Calculated properties

ordered Ga1.5Al0.5AsBi [Pm, no. 6], Si substitutional on Ga (SiGa) (site 3 of 3), with 16.7% silicon | DFT-PBE | N(E) within ~0.4 eV of EF 0.184 states/eV per atom